Simulation summary

When a substitutional vanadium impurity at the Si site in TiSi2 (Cmcm) (the lowest of the inequivalent sites) is calculated with RPBE on r2SCAN geometries (remark: not checked against measurements), the solution energy (against bulk V and bulk Si) is 0.54 eV. When the Zr_Ni defect in Ni2Al3 (P-3m1) is calculated with optB86b-vdW on r2SCAN geometries (remark: not checked against measurements), the solution energy (against bulk Zr and bulk Ni) is 2.66 eV. We ran PBEsol on rescaled r2SCAN geometries on the I_i defect in RuSi (Pm-3m) (most stable site, I takes a site of Si and pushes that atom out, I next to 8 Ru and 7 Si, host Si displaced off the lattice sites, I taken from HI with release of H2) (remark: not checked against measurements; the small cell strains the interstitial, raising its energy) and found that its solution energy (without zero-point energy) is 11.60 eV and its solution energy (with zero-point energy from r2SCAN) is 11.62 eV. We ran optB86b-vdW on r2SCAN geometries on the Si_Sc defect in ScAl (Pm-3m) (rich limits set by the pure elements or spontaneous vacancies, ignoring other compounds) (remark: not checked against measurements; may not be converged with the cell's size) and found that its solution energy (Sc-rich, Si from bulk Si) is 1.40 eV and its solution energy (Al-rich, Si from bulk Si) is 0.45 eV. We ran DFT (r2SCAN) on interstitial Rh in amorphous HfAl2O5 (charge 0, mean over cells' lowest sites) (remark: not checked against measurements; a learned potential made the glass; the glass settled further in some cells) and found that its solution energy (against bulk Rh) is 2.62 eV and its solution energy (against a free Rh atom) is -2.79 eV. We ran RPBE on r2SCAN geometries on the Mn_i defect in HfB2 (P6/mmm) (remark: not checked against measurements; may not be converged with the cell's size; it pushes an atom of B off its site) and found that its solution energy (against bulk Mn) is 8.12 eV. When the V_Si–N complex in CoSi (P213) (N next to 3 Co, including the vacancy's formation, N taken from NH3 with release of H2, removed Si referred to the pure element) is calculated with PBEsol on rescaled r2SCAN geometries (remark: not checked against measurements), the solution energy (without zero-point energy) is 5.09 eV and the solution energy (with zero-point energy from r2SCAN) is 4.66 eV. We ran RPBE on r2SCAN geometries on the Ta_Mo defect in Mo2C (Pbcn) (rich limits set by the pure elements or spontaneous vacancies, ignoring other compounds) (remark: not checked against measurements) and found that its solution energy (Mo-rich, Ta from bulk Ta) is -0.76 eV and its solution energy (C-rich, Ta from bulk Ta) is -1.04 eV. We ran r2SCAN on r2SCAN+rVV10 geometries on one H2 molecule in GeO2 in non-crystalline form (at one cell's lowest site, centred 2.89 Å from the nearest atom of the undisturbed glass, closest contact H to O 2.75 Å) (remark: not checked against measurements; a learned potential made the glass) and found that its solution energy (from the free gas, negative if bound) is -0.06 eV. When an extra Ta atom in amorphous Si3N4 (charge 0, mean over cells' lowest sites) is calculated with DD-PBE0 on r2SCAN geometries (remark: not checked against measurements; a learned potential made the glass; the guest binds to a flaw of the glass in some cells; charge or spin leaves the guest in some cells), the solution energy (against a free Ta atom) is -6.07 eV. We ran r2SCAN+rVV10 on rescaled r2SCAN geometries on the V_Ta–S complex in TaSi2 (P6222) (S next to 5 Si and 1 Ta, including the vacancy's formation, S taken from S2 gas, removed Ta referred to the pure element) (remark: not checked against measurements) and found that its solution energy (without zero-point energy) is 4.02 eV and its solution energy (with zero-point energy from r2SCAN) is 4.05 eV. When the Mg_Ta defect in Ta4N5 (I4/m) (rich limits set by the pure elements or spontaneous vacancies, ignoring other compounds) is calculated with PBEsol on r2SCAN geometries (remark: not checked against measurements), the solution energy (Ta-rich, Mg from bulk Mg) is 0.62 eV and the solution energy (N-rich, Mg from bulk Mg) is -2.22 eV. We ran RPBE on r2SCAN geometries on the Ir_Ti defect in Ti2AlN (P63/mmc) (remark: not checked against measurements) and found that its solution energy (against bulk Ir and bulk Ti) is 2.34 eV. When the Ga_Si defect in RhSi (Pnma) (rich limits set by the pure elements or spontaneous vacancies, ignoring other compounds) is calculated with DFT (r2SCAN) (remark: not checked against measurements), the solution energy (Rh-rich, Ga from bulk Ga) is -1.07 eV and the solution energy (Si-rich, Ga from bulk Ga) is 0.62 eV. When the Cu_Ru defect in Ru2Al3 (I4/mmm) (rich limits set by the pure elements or spontaneous vacancies, ignoring other compounds) is calculated with DFT (r2SCAN) (remark: not checked against measurements), the solution energy (Ru-rich, Cu from bulk Cu) is 1.21 eV and the solution energy (Al-rich, Cu from bulk Cu) is -0.70 eV. When the V_Al–Cl complex in V2AlC (P63/mmc) (Cl next to 3 V, including the vacancy's formation, Cl taken from Cl2 gas, removed Al referred to the pure element) is calculated with DFT (r2SCAN) (remark: not checked against measurements), the solution energy (without zero-point energy) is 2.50 eV and the solution energy (with zero-point energy) is 2.54 eV. We ran DD-PBE0 on r2SCAN geometries on interstitial Mo in amorphous CaMgSi2O6 (charge 0, mean over cells' lowest sites) (remark: not checked against measurements; a learned potential made the glass) and found that its solution energy (against a free Mo atom) is -1.60 eV. When Rh on Ta's site in TaN (P-6m2) is calculated with DFT (r2SCAN) (remark: not checked against measurements), the solution energy (against bulk Rh and bulk Ta) is 3.77 eV. When a single Co impurity atom in densified SiO2 glass (charge -1, Fermi level at mid-gap, mean over cells' lowest sites) is calculated with HSE06 on r2SCAN geometries (remark: not checked against measurements; the glass is a bond-switching model), the solution energy (against a free Co atom) is 1.21 eV. When Ga on Al's site in Mo3Al (Pm-3n) (rich limits set by the pure elements or spontaneous vacancies, ignoring other compounds) is calculated with DFT (r2SCAN) (remark: not checked against measurements), the solution energy (Mo-rich, Ga from bulk Ga) is -0.77 eV and the solution energy (Al-rich, Ga from bulk Ga) is 0.26 eV. When an extra Ge atom in organosilicate glass (SiCOH) with one methyl group to each Si (charge +2, Fermi level at mid-gap, mean over cells' lowest sites) is calculated with PBEsol on r2SCAN geometries (remark: not checked against measurements; the glass is a bond-switching model), the solution energy (against bulk Ge) is 4.57 eV and the solution energy (against a free Ge atom) is 0.42 eV. We ran DFT (r2SCAN) on the Sn_Ti defect in TiB2 (P6/mmm) (remark: not checked against measurements; may not be converged with the cell's size) and found that its solution energy (against bulk Sn and bulk Ti) is 7.83 eV. When the Nb_i defect in TiN (Fm-3m) is calculated with PBEsol on r2SCAN geometries (remark: not checked against measurements; it pushes an atom of Ti off its site), the solution energy (against bulk Nb) is 10.03 eV. When interstitial Mo in amorphous ZrSiO4 (charge +1, Fermi level at mid-gap, mean over cells' lowest sites) is calculated with HSE06 on r2SCAN geometries (remark: not checked against measurements; a learned potential made the glass), the solution energy (against a free Mo atom) is -3.11 eV.